SrLa2Cu6 in P6/mmm by r2SCAN => E_form -0.13 eV atom⁻¹